Simulation summary

Formula & Space group & System & Functional & Result \\
\hline
layered perovskite strontium orthotitanate & - & external pressure of 5 GPa & GGA-PBEsol & lowest zone-centre optic mode frequency (negative when imaginary) 124.6 cm-1 \\
SnGe$_9$ & Imm2 & - & SCAN & heat of formation 0.02 eV atom⁻¹ \\
YScAlN$_3$ & Pm & - & GGA-PBE & heat of formation -1.43 eV atom⁻¹ \\
SrCaSn$_2$O$_6$ & P4/mmm & - & PBE+rVV10L & electron band mass 0.21 m_0 \\